First-principles data

Q: What does ωB97M-V//ωB97X-D3(BJ) give for the vapor-phase conversion of MoCl$_5$ to Mo(N(CH$_3$)$_2$)Cl$_4$ by protonolysis with HN(CH$_3$)$_2$ (byproduct HCl) (remark: this method missed its lab check on activation energies)?
A: The activation enthalpy ΔH‡ at 298 K for the doublet pathway from isolated reactants is 15.7 kJ mol⁻¹.

Task: estimate the PBE0-D3(BJ) result for the gas-phase reaction SiH3(NMe2) + NH3 → SiH2(NH2)(NMe2) + H2 (remark: not checked against measurements; the barrier from the reactants' complex may be much higher).
Answer: single-step enthalpy of the transition state relative to separated reactants at 298 K 130.2 kJ mol⁻¹ and ΔS‡ (298 K, 1 bar), one step, relative to separated reactants -157 J/(mol K)

Task: estimate the r2SCAN-D4//ωB97X-D3(BJ) result for the gas-phase ligand exchange via proton transfer WCl5 + (CH3)2NNH2 → W(CH3N(CH3)NH)Cl4 + HCl (remark: the same calculation in ωB97M-V missed its lab check on activation energies; strong spin-orbit coupling is left out).
Answer: activation enthalpy ΔH‡ at 298 K for the doublet pathway from isolated reactants -43.0 kJ mol⁻¹

Q: What does ωB97M(2)//PBE0-D3(BJ) give for the gas-phase reaction SeF2 + H2O → SeF(OH) + HF (remark: not checked against measurements; the barrier from the reactants' complex may be much higher)?
A: The single-step enthalpy of the transition state relative to separated reactants at 298 K is 109.6 kJ mol⁻¹.

Task: estimate the PBE0-D3(BJ) result for the gas-phase reaction SiCl3(OMe) → SiHCl3 + HCHO (remark: not checked against measurements).
Answer: ΔH‡_298K for a single step 327.2 kJ mol⁻¹ and single-step entropy of activation, ΔS‡, at 298 K and 1 bar -12 J/(mol K)

Task: estimate the r2SCAN-D4//PBE0-D3(BJ) result for the gas-phase reaction Ni(acac)2 + H2 → NiH(acac) + Hacac (acac: acetylacetonato) (remark: not checked against measurements; the saddle lies below the separated products; a ground state's spin is unsure; the program warned about an electronic state; the products need a change of spin; oxidative addition wasn't searched).
Answer: single-step enthalpy of the transition state relative to separated reactants at 298 K 119.7 kJ mol⁻¹

Q: What does ωB97M-V//ωB97X-D3(BJ) give for the gas-phase abstraction Ni(tmeda)Cl2 + OH → Ni(CH3N(CH3)CH2CHN(CH3)CH3)Cl2 + H2O (tmeda: tetramethylethylenediamine) (remark: this method missed its lab check on activation energies; spin-contaminated)?
A: The activation enthalpy ΔH‡ at 298 K for the doublet pathway from isolated reactants is 42.8 kJ mol⁻¹.

Task: estimate the RPBE//PBE0-D3(BJ) result for the gas-phase reaction Nb(CH3O)5 → Nb(CH3O)3(HCHO) + CH3OH (remark: the same calculation in ωB97M-V missed its lab check on main-group barriers).
Answer: activation enthalpy ΔH‡ at 298 K, one step 164.6 kJ mol⁻¹

Q: What does ωB97M(2)//PBE0-D3(BJ) give for the gas-phase reaction Zr(tBu)(OMe)3 → ZrH(OMe)3 + Me2C=CH2 (remark: not checked against measurements)?
A: The ΔH‡_298K for a single step is 141.2 kJ mol⁻¹.

Q: What does ωB97M-V//ωB97X-D3(BJ) give for the gas-phase silylation Ti(CH3)Cl3 + Si2H6 → Ti(SiH3)(CH3)Cl2 + SiH3Cl (remark: not checked against measurements)?
A: The enthalpy barrier at 298 K with respect to the free reactants on the singlet potential energy surface is 167.4 kJ mol⁻¹.

Task: estimate the ωB97M-V//PBE0-D3(BJ) result for the gas-phase reaction GeF4 + H2O → GeF3(OH) + HF (remark: not checked against measurements; the barrier from the reactants' complex may be much higher).
Answer: single-step enthalpy of the transition state relative to separated reactants at 298 K 47.7 kJ mol⁻¹, ΔG‡ (298 K, 1 bar), one step, relative to separated reactants 88 kJ mol⁻¹, ΔG‡ (500 K, 1 bar), one step, relative to separated reactants 116 kJ mol⁻¹ and ΔG‡ (700 K, 1 bar), one step, relative to separated reactants 144 kJ mol⁻¹

Q: What does r2SCAN-D4//PBE0-D3(BJ) give for the gas-phase reaction Pb(OEt)2 → PbH(OEt) + MeCHO (remark: not checked against measurements; the saddle lies below the separated products)?
A: The ΔH‡_298K for a single step is 98.6 kJ mol⁻¹.